First-principles data

The (331) surface plane of InNbO3 (Fd-3m) was studied in r²SCAN (remark: perhaps lowered by a distortion), where its E_surf equals 0.7 J/m2.

Within r²SCAN, the (01-15) surface plane of LiNi3Ga4 (R-3m) (non-spin-polarized) is found to have an E_surf of 1.1 J/m2.

Within r²SCAN, Os3Ge7 (Im-3m) is found to have a cell volume per atom of 17 Å³ per atom.

NbMnCo4 (F-43m) was studied in r²SCAN, where its cell volume per atom equals 12 Å³ per atom.

ReC4O4Cl (P21/c) was studied in HSE, where its calculated minimum direct band gap equals 3.79 eV and its calculated E_gap with SO coupling equals 3.66 eV.

BaCaVO(PO4)2 (P21/c) was studied in r2SCAN+U (on a learned potential's structures, which DFT didn't relax again where its forces were small, with any size correction from that potential's own relaxations) (remark: here with no correction for the supercell's size), where its hydrogen interstitial migration energy along the most favorable pathway equals 0.748 eV.

The (112) surface of Co2B (I4/mcm) was studied in r²SCAN, where its vacuum work function equals 4.5 eV.

The (201) surface of Ti4N (Cmmm) was studied in PET-MAD, on structures that it relaxed and DFT didn't (remark: on (201), next to Ti), where its dissociative adsorption energy of H2O with fragments on neighboring sites, relaxed and evaluated with a machine-learned potential equals -4.48 eV.

Ga2Al2GeO8 (C2/m) was studied in r²SCAN, where its cell volume per atom equals 10 Å³ per atom.

Within r²SCAN, Ta2Ga (P42/mnm) is found to have a bulk modulus of 191 GPa.

Experiment gives CuGaTe2 (chalcopyrite, I-42d) a band gap of 1.24 eV and a density of 5.87 g/cm³. chalcopyrite copper gallium ditelluride (non-spin-polarized) was studied in HSE06+D3, where its calculated minimum direct band gap equals 1.58 eV and its density ρ equals 6.15 g cm⁻³.

The (121) surface plane of SmFe2B6 (Immm) was studied in the study of adsorption in BEEF-vdW (on RPBE's structures), where its BEEF-vdW ensemble uncertainty in the H adsorption energy equals 0.07 eV, its BEEF-vdW ensemble standard deviation of the CO adsorption energy equals 0.17 eV and its standard deviation of E_ads(H) − E_ads(CO) over the BEEF-vdW ensemble equals 0.12 eV.